Simulation summary

monoclinic WMo10 [C2/m, monoclinic] was studied in MACE-MPA-0 (machine-learned potential), where its bulk modulus equals 314 GPa.